DFT results

[r²SCAN] La7Y (Fm-3m, cubic): shortest La–La bond length = 3.73 Å, shortest La–Y distance = 3.73 Å